nitrogen vacancy (V_N) in the vicinity of the Si₄O₅N₂/Si(001) interface, at a depth of 1.9 Å in amorphous Si₄O₅N₂ from interface 2, 3-fold coordinated by Si
functional: TASK
remark: one site in one model; one charge is only metastable; the defect moves or rebonds away from this site; the same calculation in HSE06 missed its lab check
ε(+1/-1) − E_VBM, Si: 1.37 eV

O vacancy near the interface of SiO2 on Si(001) under 1.5% biaxial tension, at a depth of 2.7 Å in amorphous SiO₂ from interface 1, 2-fold coordinated by Si
functional: HISS
remark: one site in one model; one charge is only metastable; not converged with the cell's size; the same calculation in HSE06 missed its lab check
ε(+2/+1) − E_VBM, Si: -0.06 eV
ε(+2/0) − E_VBM, Si: -1.54 eV

interstitial O near the interface of HfO2/SiO2 on Si(001), 0.6 Å into the Si from interface 1, the upper (001) face of Si against SiO2, bonded to 2 Si at charge 0, bonded to 2 Si at charge -2
functional: hybrid DFT (HSE06)
remark: one site in one model; one charge is only metastable; not converged with the cell's size; this method missed its lab check
ε(0/-1) − E_VBM, Si: 4.38 eV
(0/-1) charge transition level below the CBM of Si: -3.25 eV
ε(0/-1) − E_VBM, a-SiO₂: 8.33 eV
depth of the (0/-1) defect level below the conduction band edge of amorphous SiO₂: -0.86 eV
ε(0/-1) − E_VBM, a-HfO₂: 7.58 eV
depth of the (0/-1) defect level below the conduction band edge of amorphous HfO₂: -2.02 eV

nitrogen vacancy (V_N) in the vicinity of the Si₃N₄/Si(001) interface, at a depth of 0.2 Å in amorphous Si₃N₄ from interface 2, 3-fold coordinated by Si
functional: hybrid DFT (HSE06)
remark: one site in one model; a nearby site is lower; a lower state of another sort isn't counted; this method missed its lab check
ε(+3/+1) − E_VBM, Si: 0.03 eV
(+3/+1) charge transition level below the CBM of Si: 1.09 eV
ε(+3/+1) − E_VBM, a-Si₃N₄: 1.47 eV
depth of the (+3/+1) defect level below the conduction band edge of amorphous Si₃N₄: 2.97 eV
ε(+1/0) − E_VBM, Si: 0.64 eV
(+1/0) charge transition level below the CBM of Si: 0.49 eV

oxygen vacancy (V_O) in the vicinity of the HfO₂/Si(001) interface, 0.3 Å into the amorphous HfO2 from interface 1, the upper (001) face of Si against HfO2
functional: hybrid DFT (HSE06)
remark: one site in one model; a metastable level; a lower structure may be missing; this method missed its lab check
ε(+2/+1) − E_VBM, Si: 0.12 eV